{"compound": "gaseous RhH(OAc)2", "system": "name: bis(acetato)hydridorhodium", "method": "ωB97X-D3(BJ)", "zero-point energy E_ZP [eV]": 3.076}
{"compound": "gaseous PdMe2⁻", "system": "doublet, anion of: dimethylpalladium", "method": "ωB97X-D3(BJ)", "zero-point energy E_ZP [eV]": 1.829}
{"compound": "gaseous BBr3(PMe3)", "system": "name: tribromo(trimethylphosphine)boron", "method": "ωB97X-D3(BJ)", "zero-point energy E_ZP [eV]": 3.335}
{"compound": "gaseous HfCp2(OMe)⁻", "system": "singlet, anion of: bis(cyclopentadienyl)(methoxo)hafnium", "method": "ωB97X-D3(BJ)", "remark": "more diffuse functions might bind the anion more; the ion is at best metastable", "zero-point energy E_ZP [eV]": 5.633}
{"compound": "gaseous Pt(MeCp)Me2⁺", "system": "singlet, cation of: dimethyl(methylcyclopentadienyl)platinum", "method": "ωB97X-D3(BJ)", "zero-point energy E_ZP [eV]": 5.086}
{"compound": "gaseous HfCp2(OMe)2", "system": "name: bis(cyclopentadienyl)dimethoxohafnium", "method": "ωB97X-D3(BJ)", "zero-point energy E_ZP [eV]": 6.915}
{"compound": "gaseous Zr(OMe)⁺", "system": "triplet, cation of: methoxozirconium", "method": "ωB97X-D3(BJ)", "zero-point energy E_ZP [eV]": 1.139, "ω_min (harmonic) [1/cm]": 174, "highest vibrational frequency in the harmonic approximation [1/cm]": 3192}
{"compound": "gaseous SiCl(OSiH3)", "system": "name: chloro(siloxo)silicon", "method": "ωB97X-D3(BJ)", "zero-point energy E_ZP [eV]": 0.872, "ω_min (harmonic) [1/cm]": 94, "highest vibrational frequency in the harmonic approximation [1/cm]": 2278}
{"compound": "gaseous SnCl3(OH)⁺", "system": "doublet, cation of: trichloro(hydroxo)tin", "method": "ωB97X-D3(BJ)", "zero-point energy E_ZP [eV]": 0.455, "ω_min (harmonic) [1/cm]": 94, "highest vibrational frequency in the harmonic approximation [1/cm]": 3700}
{"compound": "gaseous PCl4⁺", "system": "singlet, cation of: phosphorus tetrachloride", "method": "ωB97X-D3(BJ)", "zero-point energy E_ZP [eV]": 0.227, "ω_min (harmonic) [1/cm]": 173, "highest vibrational frequency in the harmonic approximation [1/cm]": 691}
{"compound": "gaseous TaCl5(PH3)⁺", "system": "doublet, in loosely held pieces, cation of: pentachloro(phosphine)tantalum", "method": "ωB97X-D3(BJ)", "remark": "DFT may falsely share the charge between the ion's pieces", "zero-point energy E_ZP [eV]": 0.918}
{"compound": "gaseous FeCpCl⁻", "system": "quartet, anion of: chloro(cyclopentadienyl)iron", "method": "ωB97X-D3(BJ)", "zero-point energy E_ZP [eV]": 2.258}